Computed values

- wurtzite GaN [P6_3mc, No. 186], pair made of the fluorine interstitial and an indium substitutional on gallium, charge 0, spin 1/2, about C1 symmetry, nucleus: Ga with 4 N at 1.93 to 1.99 Å and 1 F at 2.01 Å, 1.99 Å from the atom with the most spin: HSE06 hybrid DFT (remark: this charge is never the stable one; the isotropic part lacks core polarization) ⁶⁹Ga principal hyperfine coupling constant (smallest in magnitude) -56.6 MHz, intermediate-magnitude principal value of the ⁶⁹Ga hyperfine tensor -57.0 MHz, largest-magnitude principal value of the ⁶⁹Ga hyperfine tensor -61.2 MHz
- Ba-substituted perovskite SrTiO3 (4 Ba on Sr sites per 8 formula units), one quasi-random cell, (111) film clamped to the lattice of SrRuO3, space group Cc, pseudocubic axes a ≤ b ≤ c, single domain at 0 K and fixed strain: r2SCAN+rVV10 with PBEsol's Born charges and ε∞ (remark: this method missed its lab check; functionals disagree over twofold along one direction; for one orientation of the dopants; the cell is polar, so this may be a frozen ferroelectric's response; omits the quantum motion that keeps real SrTiO3 non-polar) average static permittivity ⟨εs⟩ 126, out-of-plane static dielectric constant 87.7, total (electronic + ionic) dielectric constant along a 127, b-axis static k value 127, total (ionic + electronic) dielectric constant in the c direction 124